DFT results

PBEsol run on B27 titanium monosilicide, [010] axis strained uniaxially by -0.5% finished: longest distance from Si to its first shell of neighbours = 2.746 Å, mean transverse strain = 0.149 %
PBEsol run on bismuth telluride, two-dimensional (2D) nanosheet, biaxially strained in plane by -1% finished: mean distance to the nearest neighbour = 3.068 Å, height between the outermost atoms = 7.586 Å, shortest distance from Bi to its first shell of neighbours = 3.030 Å, longest distance from Bi to its first shell of neighbours = 3.217 Å
r2SCAN run on TaNbN2 in P-6m2, -1.5% biaxial strain in the (0001) plane finished: calculated band gap = 0.00 eV
MACE-MPA-0 (machine-learned potential) run on TiZr2C3 in No. 71 finished: volume = 12.4 Å³/atom